{"formula": "chalcopyrite CuInSe2", "sg": "I-42d", "case": "(110) surface, 8.3 Å film", "xc": "PBE+D3(BJ)", "conduction band minimum below the vacuum level [eV]": 4.42, "experiment": "CuInSe2 (chalcopyrite, I-42d): electron affinity = 4.7 eV"}
{"formula": "(0 1 0) Al1 N2 Sc1 surface", "sg": "No. 8", "case": "t_film = 10.1 Å", "xc": "GGA-PBE", "E_surf [J/m²]": 1.58}
{"formula": "In2 S1 Se1", "sg": "No. 160", "case": "two-dimensional structure, thickness of 4 layers", "xc": "PBE+D3(BJ)", "electron effective mass [m₀]": 0.17}
{"formula": "In1 S2 Sb1 Te1", "case": "two-dimensional structure", "xc": "GGA-PBEsol", "remark": "doubtful", "valence band maximum below the vacuum level [eV]": 5.97}